Computed values

Within HSE, Sr10As2Se7 (C2/m) is found to have a computed Eg (direct) of 1.02 eV and a computed Eg^SOC of 0.99 eV.
the (10-12) Zn2Mo3O8 surface (P63mc) was studied in r2SCAN+U (remark: may be polar), where its γ_surf equals 1.4 J/m2.
As measured, Al2S3 (wurtzite) has a band gap of 4.1 eV (298 K). aluminum sulfide (Al2S3) (R-3c) was studied in HSE, where its computed bandgap energy equals 3.4 eV.
NaReN2F (P4/mmm) was studied in GGA-PBEsol, where its density ρ equals 7.01 g cm⁻³, its decomposition energy ΔEd (compound minus competing phases) equals 533 meV/atom and its electronic DOS g(EF) equals 0.29 per eV per atom.